Computed values

[r²SCAN+rVV10] tetragonal BiAu2Th5 in No. 140: bulk modulus K = 87 GPa
[DFT-r2SCAN] cubic SnPdMg in No. 216, (100)-oriented surface: γ_surf = 1.12 J/m^2
[r²SCAN+U] cubic BaFeO3 in Pm-3m: E_form = -2.16 eV/atom
[DFT-r2SCAN] trigonal Hg6Zr13N8 in No. 164, (0001)-oriented surface: work function Φ = 4.48 eV
[DFT-r2SCAN] chalcopyrite ZnSiP2 in No. 122: donor level depth EC − ED (hydrogenic model) = 45.3 meV, hydrogenic donor radius = 13.8 angstrom, static permittivity εs in the screened Coulomb potential of a point charge = 11.2
[DFT-r2SCAN] tetragonal Al4NiFe3 in No. 123: ρ_calc = 5.66 g/cc, energy above the lowest-energy combination of other phases = 33 meV per atom, D(EF) = 0.37 per eV per atom
[DFT-r2SCAN] monoclinic ZrTeO4 in No. 14: shear modulus of elasticity = 25 GPa, modulus of elasticity = 63 GPa
[r²SCAN+rVV10] monoclinic Ni3Ca2Sr in No. 12: ρ_calc = 3.70 g/cc, energy above the lowest-energy combination of other phases = 28 meV per atom, cohesive energy (E_coh) = 3.58 eV/atom, D(EF) = 0.60 per eV per atom
[DFT-r2SCAN] rhombohedral InNaS2 in No. 166: ρ_calc = 4.01 g/cc, energy above the lowest-energy combination of other phases = -72 meV per atom, cohesive energy (E_coh) = 3.45 eV/atom
[G0W0@r²SCAN] Al4(P2S6)3 in C2: bandgap calculated with G0W0 = 3.82 eV
[DFT-r2SCAN] Y6In3O2 in I4/mmm: ρ_calc = 5.58 g/cc, energy above the lowest-energy combination of other phases = 88 meV per atom, cohesive energy (E_coh) = 4.91 eV/atom, D(EF) = 0.41 per eV per atom
[DFT-r2SCAN] monoclinic MgGeV2O8 in No. 12, (110)-oriented surface: γ_surf = 0.36 J/m^2